Calculated properties

Calculations on neutral Ti on the Ge site in Ti5Ge2Si (Fmmm) (32-atom host supercell) with DFT-PBEsol yield a DOS near EF (about ±0.4 eV) of 0.975 states/eV per atom.